| compound | symmetry | system | method | remark | result | expt. |
|---|---|---|---|---|---|---|
| tetragonal ScRu2Ge2 | I4/mmm, tetragonal | neutral V_Ru, 25-atom cell, from the pure elements | r2SCAN+SOC | - | ΔE_f 1.11 eV | - |
| monoclinic MgSnP2O8 | C2/m, monoclinic | Ge_P, 1 in 6 | r2SCAN | - | net spin magnetisation per cell 1 μB; largest atomic spin magnetic moment 0.659 μB | - |
| monoclinic Na3CuHg2Ge2S8 | C2, monoclinic | - | LDA | doubtful: it includes the strain energy of another functional's geometry | energy relative to the composition-weighted average of Na2HgGeS4 and Cu2HgGeS4 in their I-42m forms 27.50 meV per atom | - |
| orthorhombic NbPtSi | Pnma, orthorhombic | Fe_Pt, 1 in 8 | HSE06 | doubtful: it includes the strain energy of another functional's geometry | substitution energy 1.78 eV | - |
| BaIrGeO6 | P312 | (11-20) surface, 10.2 Å film | r2SCAN | not the ground state | E_vac − E_VBM 6.25 eV | - |
| monoclinic ordered Sr0.5Ca0.5Si0.75Ge0.25N | Pm, monoclinic | - | PET-OMat-S (machine-learned potential) | - | mean atomic volume 16.7 Å³ per atom | - |
| tetragonal MoGa3 | P4_2/mnm, tetragonal | neutral H_i, 32-atom cell, Ga-rich | PBEsol | - | ΔE_f -0.02 eV | - |
| orthorhombic IrRh3Al12 | Imm2, orthorhombic | - | PBEsol | - | ΔH_f -0.64 eV atom⁻¹ | - |
| tetragonal CoTi2Si2 | P4/mbm, tetragonal | (100) surface plane, 11.8 Å film | PET-OMat-S (machine-learned potential) | - | E_surf 2.25 J/m² | - |
| orthorhombic Mg3Ir2Cu | Cmmm, orthorhombic | - | PET-MAD-S 1.6 (machine-learned potential) | - | bulk modulus B 117 GPa | - |
| orthorhombic TiTaMo3 | Fmm2, orthorhombic | (010) surface plane, 9.1 Å film | r2SCAN | - | ⟨d_NN⟩ 2.699 Å; vertical distance between the film's topmost and bottommost nuclei 6.942 Å; separation of the closest pair of atoms 2.674 Å | - |
| HfZr3Co4Zn2 | C2 | - | WC | doubtful: it includes the strain energy of another functional's geometry | ΔH_f -0.39 eV atom⁻¹ | - |
| orthorhombic Pt2CuGa | Fmmm, orthorhombic | - | PBEsol | - | theoretical band gap E_g 0.00 eV | - |
| hexagonal Co | P6/mmm, hexagonal | (10-10) surface plane, 11.2 Å film | MEAM (force field) | - | E_surf 1.81 J/m² | Co (phase not stated): mean surface energy 2.282 J/m² (high temperature, printed temperature unit doubtful) |
| tetragonal Nb8Ru | I4/mmm, tetragonal | (101) surface plane, 12.3 Å film | r2SCAN+SOC | doubtful: it includes the strain energy of another functional's geometry | E_surf 2.63 J/m² | - |
| tetragonal GeSc2Te4 | I-4m2, tetragonal | - | PBEsol | - | mean atomic volume 27.8 Å³ per atom | - |